Q: What does DFT (r2SCAN) give for ZnSe (I-43m)?
A: The median of the energy distribution of optical transitions is 5.812 eV.

Q: What does DFT (r2SCAN) give for TiGeO4 (I-4m2, No. 119)?
A: The median of the energy distribution of optical transitions is 7.389 eV and the energy relative to the C2/m ordering with 25% unlike pairs is 0.779 meV per atom.